Calculated properties

Task: estimate the r²SCAN result for the Σ75 (7-51)[11-2] symmetric tilt grain boundary in diamond-cubic Ge.
Answer: shortest Ge-Ge distance 2.41 Å